Computed values

When the (P_Si + C_O) complex in α-quartz SiO2 in P3221, No. 154 (charge +1, spin 1, about C1 symmetry, nucleus: O with 1 P at 1.53 Å and 1 Si at 1.68 Å, 2.65 Å from the atom with the most spin) is calculated with HSE06 hybrid DFT, the a_iso(¹⁷O) is -2.13 MHz, the anisotropic part b of the ¹⁷O hyperfine interaction (A∥ = a_iso + 2b) is -2.58 MHz, the CQ(¹⁷O) is -7.10 MHz, the EFG asymmetry (Vxx − Vyy)/Vzz is 0.19, the site spin magnetisation (Voronoi-cell integration) is 0.035 electrons and the PAW-sphere s spin population of the atom is 0.001 electrons.
When the (111) CTB in Ga1 N1 in F-43m, No. 216 (rotational twin) is calculated with HSE06 on r2SCAN geometries, the electron potential-energy step across the fault, towards the cation face is 0.095 eV.
We ran RPBE ΔSCF on r2SCAN+rVV10 geometries on a C atom (in C3H7ClSi; bonded to 2 H and 2 C) of reacted Si(nPr)Cl3 (split into C3H7ClSi (on Co) and 2 × Cl (on Co)) on bare (0001)-oriented cobalt surface (coverage 1.19 × 10¹⁴ cm⁻²) (remark: not checked against measurements; other products may be lower; the hole is probably overscreened in this small cell; a charge-transfer final state, so the main line may lie higher) and found that its core-level C 1s binding-energy shift (relative to C bonded to 2 H and 2 C in gaseous Si(nPr)Cl3, after adding the adsorbate-free surface's work function) is -1.34 eV.
When the appearance of Cl⁺ from gaseous SnCl3(NSi2H6) under electron impact (co-products: SnCl2(NSi2H6) + 2 e⁻) is calculated with ωB97M-V//ωB97X-D3(BJ) (remark: not checked against measurements), the thermodynamic threshold (T = 0 K) is 16.63 eV.
When L21 Cu2TiIn (geometry optimized at the r²SCAN level) is calculated with PBEsol + Boltzmann transport with a constant mean free path (remark: the same calculation in r2SCAN missed its lab check), the low-field ordinary Hall constant at 295 K (positive if hole-like) is -2.19 ×10⁻¹⁰ m³/C.
We ran harmonic transition-state theory on rev-vdW-DF2 on the reaction Rh(C2H4)2(Cp)* + O* → Rh(C2H4)2* + cyclo[CH(O)CHCHCHCH]* on Rh(211) (remark: this method missed its lab check on barriers; a pose with a barely broken bond is lower; the barrier may be far too high, as the path may not begin at the reactant's lowest pose; only an estimate, as no saddle converged) and found that its 300 °C reverse rate constant per site at unit coverages, log10(k/s⁻¹) is 0.1.
When the aqueous conversion of [Zn(HCO3)(OH)(H2O)3] (trigonal bipyramidal, singlet, ligand bound by 1 O, protonated at O) to [Zn(CO3)(H2O)3] (trigonal bipyramidal, singlet, ligand bound by 2 O) (balanced by liquid water; ligand, in any protonation state: carbonate) is calculated with PBE0-D3(BJ)/SMD//B3LYP-D4 with no outer waters (remark: not checked against measurements), the standard Gibbs energy change at 25 °C is 1.7 kJ/mol.
When the appearance of H⁺ from gaseous CH3Cl under electron impact (co-products: CH2Cl + 2 e⁻) is calculated with r2SCAN-D4//ωB97X-D3(BJ), the thermodynamic threshold (T = 0 K) is 17.58 eV.
We ran ωB97X-D3(BJ) on the gas-phase silylation Pt(acac)2 + Si2H6 → Pt(SiH3)(acac) + SiH3OC(CH3)(CHC(CH3)(O)) (acac: acetylacetonate) and found that its length of the reacting Pt–O bond in the first reactant is 1.99 Å, its Mayer bond order of the first reactant's reacting platinum–oxygen bond is 1.21, its Hirshfeld charge of Pt in the first reactant is 0.34 e, its length of the reacting Si–Si bond in the second reactant is 2.33 Å, its Mayer bond order for the Si-Si bond of the second reactant that undergoes reaction is 0.95 and its partial atomic charge (Hirshfeld) on the reacting silicon of the second reactant is 0.2 e.
We ran B2GP-PLYP-D3(BJ)//ωB97X-D3(BJ) on cleavage of the AlH–I bond in gas-phase AlHI (remark: not checked against measurements) and found that its dissociation energy at 0 K is 2.25 eV.
When a Si dangling bond (backed by three O) with added H near the interface of SiO2 on Si(001) (model 3) (a-SiO2 side of interface 2, d = 3.6 Å) is calculated with r2SCAN meta-GGA (remark: one site in one model; this method missed its lab check), the Si-H bond length, charge state 0 is 1.466 Å, the harmonic Si–H stretching wavenumber in charge state 0 is 2301 1/cm, the Si-H stretching-mode wavenumber including anharmonicity, charge state 0 is 2235 1/cm, the harmonic Si–D stretching frequency, charge state 0 is 1656 1/cm and the anharmonic Si-D stretching frequency, charge state 0 is 1621 1/cm.
When the gas-phase dissociative ionization e⁻ + Ge(NHMe)4 → Ge(NHMe)3 + NHMe⁺ (rearranged) + 2 e⁻ is calculated with ωB97M-V//ωB97X-D3(BJ) (remark: not checked against measurements), the thermodynamic threshold (T = 0 K) is 9.37 eV.
We ran HSE06 on r2SCAN geometries on a Ga atom (neighbours O at 1.84, 1.89, 1.95, 1.97 and 2.20 Å; nearest metal Ga at 2.74 Å; 4.44 Å from the defect) at an O vacancy (charge +1; the missing O was bonded to 3 Ga; nearest metals Ga at 1.7 Å, Ga at 1.9 Å, Ga at 2.1 Å, Ga at 3.0 Å and Ga at 3.5 Å) in amorphous Ga2O3 (remark: a learned potential made the glass; this form is never the stable one in HSE06) and found that its integrated s spin density within the atom's PAW sphere is 0.004 electrons, its p spin population ρp inside the atom's PAW sphere is 0.004 electrons and its on-site d spin population (PAW sphere) is 0.001 electrons.
When O-deficient site (V_O) with added N close to the a-HfO2/a-InGa3Zn2O8 interface (a-HfO2 side of interface 1, d = 2.0 Å) is calculated with HSE06 hybrid DFT (remark: one site in one model), the net spin moment, q = 0 is 1 Bohr magnetons, the closest-neighbor bond length of the N atom, to Zn, charge state 0 is 2.055 Å, the IAO partial charge on N (charge state 0) is -0.82 e and the largest atomic Hirshfeld spin population, on N, charge state 0 is 0.62 Bohr magnetons.
When Li diffusing interstitially in monoclinic ZrO2 in P21/c, No. 14 (path: the lowest for long-range travel within one plane, charge +1) is calculated with HSE06 hybrid DFT (remark: a rival form or path lies close; not checked against measurements), the ΔP_min, lowest principal value of the transition-state elastic dipole tensor less the orientational average of the ground-state one (P > 0 for expansion) is -4.7 eV, the intermediate principal component of the activation elastic dipole, saddle point minus orientation-averaged ground state (positive if it expands the crystal) is 6.9 eV and the largest principal value of the saddle-point elastic dipole tensor relative to the orientationally averaged ground-state dipole tensor (positive for lattice expansion) is 10.5 eV.
We ran DD-r2SCAN + one-dimensional multiphonon theory with HSE06 coupling on Be_Hf in monoclinic HfO2 (net magnetization 0 μB (q = 0), 1 μB (q = -1), metastable geometry for q = -1) (remark: it has rearranged away from the named sites; the same atoms are lower as another defect; one charge is never the lowest (negative U); the carrier changes its orbital on the way; one vibration describes it poorly; the host also self-traps holes; other routes probably dominate; such values missed their lab check badly, and real capture can be far faster) and found that its σp(T = 300 K) for direct multiphonon capture of a hole at a defect of charge -1 is 7.8e-24 cm².